| Formula | Space group | System | Method | Remark | Density of states within about 0.2 eV of the Fermi level [states/eV per atom] | Energy relative to the unstrained cell [meV/atom] | Mean in-plane stress, positive in tension [GPa] |
|---|---|---|---|---|---|---|---|
| Zr<sub>2</sub>Se | P6<sub>3</sub>/mmc | +1.5% biaxial strain in the (11-20) plane | GFN1-xTB (tight binding) | doubtful: it relaxed to a cell whose proportions differ from the given one's by over 8% | 4.251 | 4.766 | 1.098 |